Calculated properties

Within ωB97M-V/SMD//B3LYP-D4, the fourth transition state in the aqueous cleavage of the Si-N bond of Si(NH2)2F-NHSiH3 (a cluster model of silicon nitride) by H3PO4 (2 further explicit waters, etchant at 1 mol/L, associative path; at this point: H transfer) is found to have a Si-N Wiberg bond order (bond to the leaving group) of 0.69, an intrinsic atomic orbital charge on the central Si of 1.79 e and an intrinsic atomic orbital charge on the leaving N of -1.19 e.